Compound	Symmetry	Theory	Remark	ΔE_f [eV/atom]
Nb6WCN6	P3m1	hybrid DFT (HSE06)	-	-1.10
La2Ti2SiO9	C2/m, No. 12	SCAN+rVV10	doubtful: it includes the strain energy of another functional's geometry	-3.66
Ru3PtZn	C2/c, No. 15	hybrid DFT (HSE06)	-	0.03
RuIn3	P42/mnm, No. 136	r2SCAN+D3(BJ)+SOC	doubtful: it includes the strain energy of another functional's geometry	-0.24